Computed values

Within r2SCAN+rVV10, the band of the symmetric Ru-C stretch of CH3 bonded to three Ru (one mode per cell) at the reacting site after the step GaMe3 → GaMe2* + Me* on bare Ru(0001) (1.0 nm² cell) (remark: such values missed their lab check in r2SCAN+rVV10; the product may have lower forms) is found to have an ω_harm of 388 cm-1 and a ν̃_harm with H replaced by ²H of 362 cm-1.

The band of the Si-O stretch of OH bonded to Si (the 2nd highest in wavenumber of 3 such; 2 modes per cell) at the reacting site before the step O-H* + O-SiMe2(NMe2)* → (O)2SiMe2* + HNMe2 (earlier: SiMe2(NMe2)2 binds at O-H and loses NMe2 as HNMe2) on amorphous SiO2 with 4.1 OH per nm² (1.5 nm² cell) was studied in r2SCAN+rVV10 (remark: such values missed their lab check in r2SCAN+rVV10; one small patch, and a learned potential made the glass), where its intensity-weighted ⟨ν̃_harm⟩ equals 994 cm-1 and its ν̃_harm with H replaced by ²H equals 1000 cm-1.

Within r2SCAN+rVV10, the band of the Ge-B stretch of BH2 bonded to two Ge (the higher in wavenumber of 2 such; one mode per cell) at the reacting site after the step BH3(g) → BH2* + H* (at the two atoms of one dimer (bare Ge and bare Ge)) on bare Si(001) slab with the (2×1) reconstruction (2.4 nm² cell) (remark: the product may have lower forms) is found to have an ω_harm of 595 cm-1 and a ν̃_harm with H replaced by ²H of 517 cm-1.

Within r2SCAN+rVV10, the band of the Co-S stretch of S bonded to C and three Co (mixed with the motion of the slab's own bonds; the lower in wavenumber of 2 such; one mode per cell) at the reacting site after the step EtSH → SEt* + H* (EtSH dissociates at a bond to H) on adsorbate-free Co(0001) (0.8 nm² cell) (remark: such values missed their lab check in r2SCAN+rVV10; the product may have lower forms) is found to have an ω_harm of 327 cm-1 and a ν̃_harm with H replaced by ²H of 320 cm-1.

Within rev-vdW-DF2, the band of the symmetric N-H stretch of NH2 bonded to Hf (2 modes per cell) at the reacting site after the step N-Hf(NH2)(NEtMe)2* + NH3 → N-Hf(NH2)2(NEtMe)* + HNEtMe (earlier: Hf(NEtMe)4 binds at N-H and loses NEtMe as HNEtMe, then NH3 replaces the grafted group's NEtMe with NH2, releasing HNEtMe) on (0001) face of beta-Si3N4 carrying 6.0 NH2 sites and 6.0 NH sites per nm² (1.5 nm² cell) (remark: such values missed their lab check in r2SCAN+rVV10; the product may have lower forms) is found to have an intensity-weighted ⟨ν̃_harm⟩ of 3391 cm-1.

Within r2SCAN, the vacancy–H complex (V_W–H_i) in tungstenite (tungsten disulphide) (space group P63/mmc) (2H polytype, at the measured lattice, charge -2, Cs symmetry, local vibrational mode: the 2nd highest of 3, a bend or wag of H across its bond to S) is found to have a harmonic vibrational wavenumber of 711 cm-1, a harmonic frequency with the defect's H replaced by D of 514 cm-1 and a harmonic wavenumber ω for ³⁴S labelling of a single ³²S site at a distance of 1.35 Å from the defect H atom of 710 cm-1.

The C–Ga complex (C_Si–Ga_Si) in 4H-silicon carbide (space group P63mc) (4H polytype, charge 0, Cs symmetry, local vibrational mode: the highest of 3, mostly of atoms other than the defect's C, in a phonon gap) was studied in r2SCAN (remark: its lab check passed, but had no case like this), where its harmonic vibrational wavenumber equals 702 cm-1 and its vibrational frequency in the harmonic approximation with the defect's C labelled as ¹³C rather than ¹²C equals 700 cm-1.

Within PBEsol, the band of the antisymmetric deformation of CH3 bonded to N (the higher in wavenumber of 2 such; 2 modes per cell) at the reacting site after the step SiMe3(NMe2) → SiMe3* + NMe2* on bare GaN(10-10) (1.0 nm² cell) (remark: the product may have lower forms) is found to have an intensity-weighted ⟨ν̃_harm⟩ of 1428 cm-1.

Within r2SCAN, the Cl–Mo complex (Cl_Se–Mo_W) in 2H-tungsten diselenide (space group P63/mmc) (2H polytype, at the measured lattice, charge +1, Cs symmetry, local vibrational mode: the only one) is found to have a harmonic vibrational wavenumber of 333 cm-1 and a ν̃_harm (³⁵Cl → ³⁷Cl at the defect's Cl) of 332 cm-1.

Within r2SCAN+rVV10, the band of the Ir-H stretch of IrH bonded to 9 Ir (one mode per cell) at the reacting site after the step GeH4 → GeH3* + H* on adsorbate-free Ir(111) (1.0 nm² cell) (remark: such values missed their lab check in r2SCAN+rVV10; the product may have lower forms) is found to have an ω_harm of 2194 cm-1, a 0→1 transition wavenumber (Morse oscillator estimate) of 2110 cm-1 and a ν̃_harm with H replaced by ²H of 1555 cm-1.

The band of the umbrella of CH3 bonded to Mo and Si (mixed with the antisymmetric deformation of CH3 bonded to Mo and Si; 2 modes per cell) at the reacting site before the step F* + SiMe3* → SiMe3F (earlier: SiMe3F dissociates at its bond to F) on adsorbate-free Mo(110) (1.1 nm² cell) was studied in PBEsol (remark: such values missed their lab check in r2SCAN+rVV10), where its intensity-weighted ⟨ν̃_harm⟩ equals 1287 cm-1.

The band of the bend of OH bonded to Ga and In (one mode per cell) at the reacting site after the step O-H* + O-SiH2(NHtBu)* → (O)2SiH2* + tBuNH2 (earlier: SiH2(NHtBu)2 binds at O-H and loses NHtBu as tBuNH2) on amorphous InGaZnO4 with 6.9 OH per nm² (1.2 nm² cell) was studied in rev-vdW-DF2 (remark: such values missed their lab check in r2SCAN+rVV10; one small patch, and a learned potential made the glass; the product may have lower forms), where its ω_harm equals 927 cm-1.